| Compound | Symmetry | System | Functional | a_iso(¹⁴N) [MHz] | ¹⁴N anisotropic hyperfine constant b (A∥ = a + 2b) [MHz] | Quadrupolar coupling constant CQ for nitrogen-14 [MHz] | EFG asymmetry parameter η | Spin density integrated over the atom's Voronoi cell [electrons] | s-projected spin magnetization within the atom's PAW sphere [electrons] |
|---|---|---|---|---|---|---|---|---|---|
| β-silicon nitride | #176 | iron substituting for silicon (FeSi), charge -1, spin 5/2, about Cs symmetry, nucleus: N with 2 Si at 1.69 Å and 1 Fe at 1.90 Å, 1.9 Å from the atom with the most spin | HSE | 5.90 | -0.85 | -1.42 | 0.77 | 0.170 | 0.011 |